BaRhSnGe (barium rhodium tin germanide) (P4/nmm); r2SCAN; ΔH_f -0.67 eV per atom
Rb₂ScSi₄O₁₀F (I4/m); r2SCAN shifted to the HSE06 gap; refractive index extrapolated to infinite wavelength 1.56; high-frequency dielectric constant 2.44; n(589 nm) 1.57; long-wavelength birefringence 0.022; birefringence value (Δn) at λ = 589 nm 0.025; ν_d 70
C₄H₆N₇NaO₂ (P2₁/c); r2SCAN+rVV10 shifted to the HSE06 gap; optical absorption edge at 1 μm⁻¹ (direct transitions only) 5.15 eV; calculated absorption onset relative to the band gap 0.12 eV; optical absorption edge at 10 μm⁻¹ (direct transitions only) 5.17 eV; absorption coefficient at 589 nm from direct transitions 0.00 per μm; ideal solar cell efficiency for a 0.5 μm thick absorber with direct absorption only 0.0 %
intermetallic Ti₃VFe₈ (R3m); r2SCAN; site-resolved magnetic moment (V) -2.17 μB
intermetallic Hf₂PdAl₂ (P4/mbm); r2SCAN; plasma frequency ω_p 2.25 eV; r.m.s. Fermi speed 3.13 ×10⁵ m/s; bulk resistivity × electron mean free path 33.9 ×10⁻¹⁶ Ω m²; min. plasma freq. 1.98 eV; largest principal plasma frequency 2.72 eV; resistivity scaling figure of merit ρλ for the best axis 25.3 ×10⁻¹⁶ Ω m²
SrMnZrN3 (P21/m); r2SCAN; elastic stiffness C46 26.9 GPa
Sn(AsO4)(OH) (P-1); r2SCAN; number of electrons in occupied 5s states per Sn atom 0.6; DOS-weighted average of E − E_VBM over occupied Sn 5s states -7.18 eV; number of electrons in occupied 5p states per Sn atom 0.9; DOS-weighted average of E − E_VBM over occupied Sn 5p states -4.47 eV; number of electrons in occupied 1s states per H atom 0.3; DOS-weighted average of E − E_VBM over occupied H 1s states -5.84 eV
C₂₈H₂₆Cu₂N₆S₄ (P-1); r2SCAN+rVV10 shifted to the HSE06 gap; refractive index extrapolated to infinite wavelength 1.93; high-frequency dielectric constant 3.72; n(589 nm) 2.01; long-wavelength birefringence 0.580; birefringence value (Δn) at λ = 589 nm 0.682; optical absorption edge at 1 μm⁻¹ (direct transitions only) 1.75 eV
K₂MnP₂O₇ (P2₁/c); HSE06; size of the largest magnetic moment inside any manganese atomic sphere 4.30 μB
LiMoP₂O₇ (P2₁); r2SCAN+U; mean Li Bader volume 3.5 Å³; mean Mo Bader volume 12.8 Å³; mean P Bader volume 2.8 Å³; mean O Bader volume 16.3 Å³
Cs2VI6 (R-3m); r2SCAN+U+rVV10; net magnetic moment μ 0.00 μB/atom
LiIn₂TiCl₆ (lithium indium titanium chloride) (P-1); r2SCAN+U; calculated minimum direct energy gap 1.78 eV
Ba₂Ge₃Si (Fmmm); r2SCAN; interband imaginary permittivity ε″ at 3 eV 9.4; interband imaginary permittivity ε″ at 5 eV 6.5
BaAl₂Te₄ (barium aluminum telluride) (I4/m); r2SCAN+rVV10; calculated VBM–CBM gap 2.10 eV
intermetallic Ta₁₄NbSn (Cmmm); r2SCAN; optical reflectivity R at 450 nm 45 %; optical reflectivity R at 550 nm 49 %; optical reflectivity R at 633 nm 57 %; optical reflectivity R at 650 nm 58 %
CsRb2SbCl6 (R3); r2SCAN+rVV10; Sb–Cl nearest-neighbor distance 2.61 Å; Rb–Cl nearest-neighbor distance 3.24 Å; Cs–Cl nearest-neighbor distance 3.32 Å